First-principles data

Crystal, Case, Theory, Remark, XPS chemical shift of W 4f7/2 vs. W bonded to 6 F in WF6(g) (adsorbate-free surface work function added) [eV]
bare Ta(110), "W atom (in F4W; bonded to 4 F, and to Ta of the surface) of reacted WF6 (split into F4W (on Ta) and 2 × F (on Ta)), coverage 0.81 per nm²", PBEsol ΔSCF on r2SCAN+rVV10 geometries, not checked against measurements; other products may be lower; less sure for a transition metal in a compound, -7.96